compound; symmetry; system; functional; calculated band gap [eV]
monoclinic La3SbBiAs; C2/c, #15; at 0.5 gigapascals; GAM; 0.00
monoclinic NbScSr2O6; C2/m, #12; strained +3.6% in shear between [001] and [010]; PBEsol; 3.09
tetragonal Ir2BaSb2; I4/mmm, #139; -; rVV10; 0.00
orthorhombic Cu2AgRu; Pmm2, #25; -; mBEEF; 0.00